First-principles data

The band of the symmetric C-H stretch of CH3 bonded to N (4 modes per cell) at the reacting site after the step O-SiMe3* + SiH(NMe2)3 → O-SiH(NMe2)2* + SiMe3(NMe2) (earlier: SiMe3(NMe2) binds at O-H and loses NMe2 as HNMe2) on (101) surface of α-cristobalite SiO2 with 4.9 Q³ silanols/nm² (in-plane cell area of 1.6 nm²) was studied in rev-vdW-DF2 (remark: not checked against measurements; the product may have lower forms), where its infrared band strength per cell for out-of-plane polarisation equals 60 km/mol. The band of the Ru-C stretch of CH bonded to two C and Ru (mixed with the skeletal bend at CH bonded to two C and Ru; one mode per cell) at the reacting site after the step C5H5* → C5H4* + H* (earlier: Cp is adsorbed alone) on clean Ru(0001) surface (in-plane cell area of 1.0 nm²) was studied in r2SCAN+rVV10 (remark: not checked against measurements; the product may have lower forms), where its infrared band strength per cell for out-of-plane polarisation equals 0.0 km/mol. The band of the antisymmetric Hf-O stretch of OH bonded to Hf (the lower in wavenumber of 2 such; one mode per cell) at the reacting site before the step O-H* + O-Hf(OH)3* → (O)2Hf(OH)2* + H2O (earlier: HfCl4 binds at O-H and loses Cl as HCl, then H2O replaces the grafted group's Cl with OH, releasing HCl (three times)) on hydroxylated (0001) surface of α-Al2O3 at a bridging OH coverage of 15.3 nm⁻² (in-plane cell area of 1.4 nm²) was studied in r2SCAN+rVV10 (remark: not checked against measurements; less sure, as it couples to atoms that were held), where its infrared band strength per cell for out-of-plane polarisation equals 6.4 km/mol. The band of the Ga-O stretch of O bonded to Ga and Si (mixed with the Si-O stretch of O bonded to Ga and Si; 2 modes per cell) at the reacting site after the step O-H* + O-SiH2(NEt2)* → (O)2SiH2* + HNEt2 (earlier: SiH2(NEt2)2 binds at O-H and loses NEt2 as HNEt2) on amorphous InGaZnO4 with 6.9 OH/nm² (in-plane cell area of 1.2 nm²) was studied in GGA-PBEsol (remark: not checked against measurements; one small patch, and a learned potential made the glass; the product may have lower forms; rough, from few k-points), where its absolute IR intensity A per cell (E ∥ surface, both directions summed) equals 73 km/mol. Within r2SCAN+rVV10, the band of the bend of SiH bonded to three Si (18 modes per cell) on (111) face of silicon with one hydrogen atom chemisorbed on each outermost atom (in-plane cell area of 1.2 nm²) (remark: not checked against measurements) is found to have an infrared band strength per cell for out-of-plane polarisation of 0.0 km/mol. Within r2SCAN+rVV10, the band of the antisymmetric C-F stretch of CF bonded to C and two F (the lower in wavenumber of 2 such; one mode per cell) at the reacting site after the step OH* + CF3COOH → O2CCF3* + H2O on hydroxylated (-111) surface of monoclinic HfO2 with 2.3 terminal OH/nm² and 2.3 bridging OH/nm² (in-plane cell area of 1.3 nm²) (remark: not checked against measurements; the product may have lower forms) is found to have an infrared band strength per cell for out-of-plane polarisation of 6.4 km/mol. The band of the Ga-N stretch of NH2 bonded to Ga (mixed with the antisymmetric Ga-N stretch of NH bonded to three Ga; 6 modes per cell) on GaN(10-10), with one NH2 on each top Ga and one H on each top N (1.0 nm² cell) was studied in r2SCAN+rVV10 (remark: not checked against measurements), where its infrared band strength per cell for out-of-plane polarisation equals 110 km/mol. Within GGA-PBEsol, the band of the bend of OH bonded to Si (9 modes per cell) at the reacting site before the step O-H* + MoO2Cl2 → O-MoO2Cl* + HCl on 4H-SiC(0001), with one OH on each top Si atom (1.0 nm² cell) (remark: not checked against measurements; an idealized termination) is found to have an infrared band strength per cell for out-of-plane polarisation of 280 km/mol. The band of the symmetric Ru-C stretch of CH bonded to two C and Ru (one mode per cell) at the reacting site after the step Ru(EtCp)2 → C14H17Ru* + H* (Ru(EtCp)2 dissociates at a C-H bond of an ethyl's CH3) on bare Ir(111) (1.0 nm² cell) was studied in rev-vdW-DF2 (remark: not checked against measurements; the product may have lower forms), where its infrared band strength per cell for out-of-plane polarisation equals 9.8 km/mol. The band of the antisymmetric Mo-O stretch of O bonded to three Mo (the higher in wavenumber of 2 such; one mode per cell) at the reacting site after the step OMe* → O* + CH3* (earlier: OMe is adsorbed alone) on clean Mo(110) surface (in-plane cell area of 1.1 nm²) was studied in GGA-PBEsol (remark: not checked against measurements; the product may have lower forms), where its infrared band strength per cell for out-of-plane polarisation equals 0.0 km/mol. The band of the umbrella of CH3 bonded to N (2 modes per cell) at the reacting site after the step N-Hf(NH2)(NMe2)2* + NH3 → N-Hf(NH2)2(NMe2)* + HNMe2 (earlier: Hf(NMe2)4 binds at N-H and loses NMe2 as HNMe2, then NH3 replaces the grafted group's NMe2 with NH2, releasing HNMe2) on NH2/NH-terminated β-Si3N4(0001) (6.0 NH2 nm⁻², 6.0 NH nm⁻²) (in-plane cell area of 1.5 nm²) was studied in GGA-PBEsol (remark: not checked against measurements; another conformer than in r2SCAN+rVV10; the product may have lower forms; rough, from few k-points), where its absolute IR intensity A per cell (E ∥ surface, both directions summed) equals 12 km/mol. Within rev-vdW-DF2, the band of the bend of GeH bonded to three Ge (4 modes per cell) beside the reacting site before the step B2H6(g) → BH3* + BH3(g) (at two bonded surface atoms (bare Ge and bare Ge)) on otherwise H-covered Ge(110) (1.4 nm² cell) (remark: not checked against measurements) is found to have an infrared band strength per cell for out-of-plane polarisation of 2.3 km/mol. Within r2SCAN+rVV10, the band of the S-H stretch of weakly hydrogen-bonded SH2 bonded to Zn (the highest in wavenumber of 3 such; one mode per cell) at the reacting site before the step S-H* + SiMe3(NMe2) → S-SiMe3* + HNMe2 on sphalerite-type ZnS(110) with a 2:1 mix of molecular and dissociated (SH + H) H2S, totaling one molecule per surface Zn (in-plane cell area of 1.2 nm²) (remark: not checked against measurements) is found to have an infrared band strength per cell for out-of-plane polarisation of 15 km/mol. Within rev-vdW-DF2, the band of the antisymmetric Hf-N stretch of NH2 bonded to Hf (2 modes per cell) at the reacting site before the step N-H* + N-Hf(NH2)3* → (N)2Hf(NH2)2* + NH3 (earlier: HfCl4 binds at N-H and loses Cl as HCl, then NH3 replaces the grafted group's Cl with NH2, releasing HCl (three times)) on (NH2 + H)/AlN(10-10) at full coverage (one NH2 atop each surface Al, one H atop each surface N) (in-plane cell area of 0.9 nm²) (remark: not checked against measurements; less sure, as it couples to atoms that were held) is found to have an infrared band strength per cell for out-of-plane polarisation of 12 km/mol. Within r2SCAN+rVV10, the band of the Mo-F stretch of F bonded to Mo and W (mixed with the W-F stretch of F bonded to Mo and W; 2 modes per cell) at the reacting site after the step MoF6 → MoF5* + F* on clean W(110) surface (in-plane cell area of 1.1 nm²) (remark: not checked against measurements; the product may have lower forms) is found to have an infrared band strength per cell for out-of-plane polarisation of 7.8 km/mol. Within rev-vdW-DF2, the band of the antisymmetric C-H stretch of CH2 bonded to C and N (one mode per cell) at the reacting site after the step Si-H* + Hf(NEtMe)4 → Si-Hf(NEtMe)3* + HNEtMe on dimerized 2×1 (100) surface of Si0.5Ge0.5 with one hydrogen atom chemisorbed on each dimer atom (in-plane cell area of 1.2 nm²) (remark: not checked against measurements; one random arrangement of the alloy; the product may have lower forms) is found to have an infrared band strength per cell for out-of-plane polarisation of 10 km/mol. Within rev-vdW-DF2, the band of the symmetric N-C stretch of CH3 bonded to N (one mode per cell) at the reacting site after the step SiMe3(NMe2) → SiMe3* + NMe2* on bare monoclinic ZrO2(-111) (1.3 nm² cell) (remark: not checked against measurements; the product may have lower forms) is found to have an infrared band strength per cell for out-of-plane polarisation of 46 km/mol.